With DD-PBE0, we obtain for C6F6 in P21/c a calculated VBM–CBM gap of 7.01 eV. When C6F6 (fluorographene) is measured, the optical gap is 3.1 eV (fluorinated graphene paper, approximate, optical transmission).

Calculations on CuTa2Sb3 in P-4m2 with HSE06 hybrid DFT yield a calculated VBM–CBM gap of 0.00 eV.

With rVV10, we obtain for orthorhombic ZrSO in Pnma, orthorhombic a calculated VBM–CBM gap of 2.04 eV.

With r2SCAN+SOC, we obtain for orthorhombic Pb2CdS2Se in Imm2, orthorhombic a calculated VBM–CBM gap of 0.61 eV.

Calculations on Ni6AgAuZn4 in I4/mmm (on the lattice of Pd6AgAuZn4) with HSE06 hybrid DFT yield a calculated VBM–CBM gap of 0.00 eV.

Calculations on rhombohedral La2PbI2 in R-3m, rhombohedral ((001) plane strained biaxially by +0.5%) with HSE06+D3 yield a calculated VBM–CBM gap of 0.67 eV.

Calculations on tetragonal VSn4 in I-42m, tetragonal (uniaxially strained by +1% along [100]) with DFT (PBEsol) yield a calculated VBM–CBM gap of 0.00 eV.

Calculations on triclinic C4H5N3O5 in P-1, triclinic ((001) plane strained biaxially by +0.75%) with HSE06+D3 yield a calculated VBM–CBM gap of 3.76 eV.